Ni3Ge2 in P6_3/mcm, hexagonal by DFT-r2SCAN => theoretical density 8.49 g/cc, decomposition energy ΔEd (compound minus competing phases) 48 meV atom⁻¹, E_coh 4.57 eV atom⁻¹, electronic DOS g(EF) 0.56 per eV per atom
layered monoclinic GeSe2 by r²SCAN+D4 => theoretical density 4.27 g/cc, decomposition energy ΔEd (compound minus competing phases) 6 meV atom⁻¹ [experiment: density 4.39 g/cm³ (layered, α-GeS2 type)]
PbTi(PO4)2 in C2/c, monoclinic by DFT-r2SCAN => theoretical density 4.61 g/cc, decomposition energy ΔEd (compound minus competing phases) -10 meV atom⁻¹, E_coh 5.63 eV atom⁻¹
LiTiW3Si8N16 in R3m, rhombohedral by DFT-r2SCAN => theoretical density 5.62 g/cc, E_coh 6.11 eV atom⁻¹, electronic DOS g(EF) 0.142 per eV per atom
Bi2Zr6O15 in P2_1, monoclinic by DFT-r2SCAN => theoretical density 6.73 g/cc, decomposition energy ΔEd (compound minus competing phases) 37 meV atom⁻¹, E_coh 6.71 eV atom⁻¹
Ba3Ge2O4 in R-3m by r²SCAN+rVV10 => theoretical density 5.58 g/cc, decomposition energy ΔEd (compound minus competing phases) 130 meV atom⁻¹, E_coh 5.16 eV atom⁻¹
CaY6ThC10 in Pm, monoclinic by DFT-PBEsol => theoretical density 5.36 g/cc, decomposition energy ΔEd (compound minus competing phases) 35 meV atom⁻¹, electronic DOS g(EF) 0.36 per eV per atom
Zn3BN3 in P63/mmc by DFT-r2SCAN => theoretical density 5.08 g/cc, decomposition energy ΔEd (compound minus competing phases) 77 meV atom⁻¹, E_coh 3.91 eV atom⁻¹
TlVO3 in Pbcm, orthorhombic by r²SCAN+rVV10 => theoretical density 6.24 g/cc, decomposition energy ΔEd (compound minus competing phases) 4 meV atom⁻¹, E_coh 5.27 eV atom⁻¹ [experiment: density 6.09 g/cm³ (290 K)]
LaBO3 in R3m, rhombohedral by r²SCAN+rVV10 => theoretical density 5.49 g/cc, E_coh 7.13 eV atom⁻¹ [experiment: LaBO3 (high-temperature monoclinic, P21/m): density 5.06 g/cm³ (directly measured density)]
La4Sb3Te in Pmmm by r²SCAN+rVV10 => theoretical density 6.30 g/cc, decomposition energy ΔEd (compound minus competing phases) 1 meV atom⁻¹, E_coh 5.11 eV atom⁻¹, electronic DOS g(EF) 0.30 per eV per atom
YPtAlO5 in Pbam, orthorhombic by DFT-r2SCAN => theoretical density 7.24 g/cc, decomposition energy ΔEd (compound minus competing phases) 74 meV atom⁻¹, E_coh 5.95 eV atom⁻¹
CaPt6Hg3B2 in P6/mmm, hexagonal by DFT-r2SCAN => theoretical density 14.76 g/cc, decomposition energy ΔEd (compound minus competing phases) 4 meV atom⁻¹, E_coh 4.65 eV atom⁻¹, electronic DOS g(EF) 0.17 per eV per atom
Ba2IrO3 in Immm, orthorhombic by DFT-r2SCAN => theoretical density 8.17 g/cc, decomposition energy ΔEd (compound minus competing phases) 63 meV atom⁻¹, E_coh 5.41 eV atom⁻¹, electronic DOS g(EF) 0.27 per eV per atom
CdSn4Te5 in I4/m by r²SCAN+rVV10 => theoretical density 6.60 g/cc, decomposition energy ΔEd (compound minus competing phases) 26 meV atom⁻¹, E_coh 3.08 eV atom⁻¹, electronic DOS g(EF) 0.07 per eV per atom
Pb2Pr2O7 in Fd-3m by DFT-r2SCAN => theoretical density 8.18 g/cc, decomposition energy ΔEd (compound minus competing phases) -108 meV atom⁻¹
BaPdC8 in Pmm2, orthorhombic by r²SCAN+rVV10 => theoretical density 4.77 g/cc, decomposition energy ΔEd (compound minus competing phases) 114 meV atom⁻¹, E_coh 6.88 eV atom⁻¹, electronic DOS g(EF) 0.16 per eV per atom
K2Ca9Ni6Ru18P24 in P4mm, tetragonal by DFT-r2SCAN => theoretical density 5.72 g/cc, decomposition energy ΔEd (compound minus competing phases) 20 meV atom⁻¹, E_coh 5.03 eV atom⁻¹, electronic DOS g(EF) 0.41 per eV per atom
ScMoGe in I4/mmm, tetragonal by DFT-r2SCAN => theoretical density 6.70 g/cc, decomposition energy ΔEd (compound minus competing phases) 37 meV atom⁻¹, E_coh 5.09 eV atom⁻¹, electronic DOS g(EF) 0.64 per eV per atom
Cs20Ag8BiCu2Ta9Te40 in F222, orthorhombic by r²SCAN+rVV10 => theoretical density 5.50 g/cc, E_coh 3.61 eV atom⁻¹
Mg7Pt9 in P4/mmm, tetragonal by DFT-r2SCAN => theoretical density 12.97 g/cc, decomposition energy ΔEd (compound minus competing phases) 32 meV atom⁻¹, E_coh 4.75 eV atom⁻¹, electronic DOS g(EF) 0.36 per eV per atom
Ni3InAs in Pbcm, orthorhombic by DFT-r2SCAN => theoretical density 8.88 g/cc, decomposition energy ΔEd (compound minus competing phases) 24 meV atom⁻¹, E_coh 4.06 eV atom⁻¹, electronic DOS g(EF) 0.49 per eV per atom
NiV2O6 in C2/c, monoclinic by r²SCAN+U => theoretical density 3.61 g/cc, decomposition energy ΔEd (compound minus competing phases) 1 meV atom⁻¹
Ga19B5N24 in P1, no spin by DFT-r2SCAN => theoretical density 5.70 g/cc, E_coh 4.78 eV atom⁻¹
CaGe3 in R-3m, rhombohedral by r²SCAN+rVV10 => theoretical density 4.63 g/cc, decomposition energy ΔEd (compound minus competing phases) 29 meV atom⁻¹, E_coh 4.00 eV atom⁻¹, electronic DOS g(EF) 0.09 per eV per atom
Li2SrBr4 in P4122 by DFT-r2SCAN => theoretical density 3.43 g/cc, decomposition energy ΔEd (compound minus competing phases) 35 meV atom⁻¹, E_coh 3.47 eV atom⁻¹
NaBC7 in P1, triclinic by DFT-r2SCAN => theoretical density 1.95 g/cc, E_coh 6.81 eV atom⁻¹, electronic DOS g(EF) 0.032 per eV per atom
In2Ta3S6 in P-62m, hexagonal by r²SCAN+rVV10 => theoretical density 6.98 g/cc, decomposition energy ΔEd (compound minus competing phases) 12 meV atom⁻¹, E_coh 5.47 eV atom⁻¹, electronic DOS g(EF) 0.24 per eV per atom
LiBaSrBiSe in P4/nmm by DFT-r2SCAN => theoretical density 5.33 g/cc, decomposition energy ΔEd (compound minus competing phases) 21 meV atom⁻¹, E_coh 3.59 eV atom⁻¹
W3Mo3Te8 in R3, rhombohedral by r²SCAN+rVV10 => theoretical density 8.60 g/cc, decomposition energy ΔEd (compound minus competing phases) 46 meV atom⁻¹, E_coh 4.69 eV atom⁻¹, electronic DOS g(EF) 0.34 per eV per atom
Nd5Pt3 in P6_3/mcm, hexagonal by DFT-r2SCAN => theoretical density 10.31 g/cc, decomposition energy ΔEd (compound minus competing phases) 39 meV atom⁻¹, electronic DOS g(EF) 0.73 per eV per atom
ReMnCo2 in Cmcm, orthorhombic by DFT-r2SCAN => theoretical density 11.94 g/cc, decomposition energy ΔEd (compound minus competing phases) 77 meV atom⁻¹, E_coh 5.09 eV atom⁻¹, electronic DOS g(EF) 0.54 per eV per atom